First-principles data

With PBEsol, we obtain for Sb substituting for Se in Cu3AsSe4 (P-43m) (1 in 16) a density of states within about 0.4 eV of the Fermi level of 0.467 states/eV per atom.